PBEsol+DMFT predicts that Zn substituting for Pt in WMoPt2 in P4/mmm (1 in 16) has a maximum long-time d-shell magnetic moment in the paramagnetic phase of 0.142 μ_B and a maximum short-time (τ = 0) d-shell moment of 1.744 μ_B.